{"formula": "non-crystalline InGaZnO₄ formed by cooling at 270 kelvin per picosecond", "case": "Zn atom (bonded to 5 O at 1.99 to 2.21 Å), defect-free, melt-quenched sample 2", "xc": "HSE06 on r2SCAN geometries", "remark": "such values missed their lab check; a learned potential made the glass", "⁶⁷Zn quadrupole coupling C_Q (eQV_zz/h) [MHz]": -19.6}